Within HSE12, a substitutional platinum impurity at the nickel site (Pt_Ni) in a sheet of Sn2NiF6 (1 in every 4 substituted) (remark: doubtful) is found to have an ionisation energy of 7.92 eV.
Within DFT-PBEsol, an isolated sheet of CaBi2S4 is found to have an ionisation energy of 6.50 eV.
Within DFT-HSE06, a (11-20)-oriented BaAgP surface (#194) (11.1 Å thin film) is found to have an ionisation energy of 3.64 eV.
Within TASK, a (101)-oriented tetragonal Ag2CdI4 surface (#121) (5.7 Å thin film) is found to have an ionisation energy of 6.32 eV.
a (001)-oriented wolframite-type InNbO4 surface (10.3 Å thin film) was studied in DFT-PBEsol, where its ionisation energy equals 6.78 eV.
Within DFT-PBEsol, a (101)-oriented Rb2TeCl2Br4 surface (#87) (6.1 Å thin film) is found to have an ionisation energy of 6.15 eV.
Within DFT-r2SCAN, a (11-20)-oriented Cd4HgS2Se3 surface (#160) (4.2 Å thin film) is found to have an ionisation energy of 5.95 eV.
a (10-11)-oriented V2S3 surface (#167) (4.6 Å thin film) was studied in DFT-HSE06 (remark: doubtful), where its ionisation energy equals 5.89 eV.
Within DFT-r2SCAN, a (110)-oriented Mg2SSe surface (#122) (6.1 Å thin film) is found to have an ionisation energy of 6.16 eV.
a (0001)-oriented In2Te surface (#164) (5.5 Å thin film) was studied in DFT-r2SCAN, where its ionisation energy equals 4.43 eV.
a (110)-oriented ScNbO4 surface (#12) (7.4 Å thin film) was studied in DFT-r2SCAN, where its ionisation energy equals 7.30 eV.
An isolated sheet of Bi4Sb2SeTe8 was studied in PBEsol+D3(BJ), where its ionisation energy equals 5.23 eV.